Simulation summary

rev-vdW-DF2 gives beta-OPb a ΔHf of -1.18 eV atom⁻¹. Experimentally, OPb (Pbcm) has a formation enthalpy of -52.07 kcal/mol (yellow, orthorhombic, 298 K).
r²SCAN predicts that rhombohedral CdSSeZn in R3m has a ΔHf of -0.83 eV atom⁻¹.
r²SCAN gives tetragonal Bi2KO6Sr in I-42m a ΔHf of -1.64 eV atom⁻¹.
HSE predicts that orthorhombic BaMg2O3 in Cmc21 has a ΔHf of -2.64 eV atom⁻¹.
r²SCAN+rVV10 gives orthorhombic Br3RbZn in Cmc21 a ΔHf of -1.43 eV atom⁻¹.
r²SCAN gives orthorhombic Al3Ni2Sc5 in Cmcm a ΔHf of -0.44 eV atom⁻¹.
r²SCAN predicts that tetragonal Al8Mn4Th in I4/mmm has a ΔHf of -0.35 eV atom⁻¹.
r²SCAN gives olivine-type Mn2S4Si a ΔHf of -0.98 eV atom⁻¹.
r²SCAN gives Sr3GeO in Pnma a ΔHf of -1.60 eV atom⁻¹.
HSE06+D3 predicts that tetradymite-type Sb2SeTe2 has a ΔHf of -0.19 eV atom⁻¹.
r²SCAN predicts that orthorhombic AuHgMg4 in Pmc21 has a ΔHf of -0.38 eV atom⁻¹.
r²SCAN predicts that rock salt NV has a ΔHf of -1.22 eV atom⁻¹. In experiments on it, the formation enthalpy is -217.2 kJ/mol (298 K).
r²SCAN+rVV10 gives trigonal Ge9Pd25 in P-3 a ΔHf of -0.46 eV atom⁻¹.
r²SCAN gives BaPt5Ge2 in Pnma a ΔHf of -0.61 eV atom⁻¹.
r²SCAN+U gives tetragonal Gd2Mo2O7 in I41/a a ΔHf of -2.91 eV atom⁻¹.
r²SCAN+rVV10 gives cubic AsIn in F-43m a ΔHf of -0.36 eV atom⁻¹. As measured, it has a formation enthalpy of -58.6 kJ/mol (298 K).
r²SCAN+rVV10 predicts that Tl3AsS3 in R3m has a ΔHf of -0.39 eV atom⁻¹.
r²SCAN predicts that hexagonal BCo6Si2 in P-62m has a ΔHf of -0.24 eV atom⁻¹.
HSE06+D3 gives rhombohedral CdGa4Sb4Se in R3m a ΔHf of -0.28 eV atom⁻¹.
r²SCAN+rVV10 predicts that hexagonal PSbSr2Zn in P-6m2 has a ΔHf of -0.83 eV atom⁻¹.
r²SCAN predicts that Gd2MgNi2 in P4/mbm has a ΔHf of -0.28 eV atom⁻¹.
r²SCAN+rVV10 gives tetragonal CuGaHg2S4 in I-42m a ΔHf of -0.44 eV atom⁻¹.
r²SCAN gives Ba2CdGe3 in Fmmm a ΔHf of -0.57 eV atom⁻¹.
r²SCAN gives perovskite AlNSc3 a ΔHf of -1.20 eV atom⁻¹.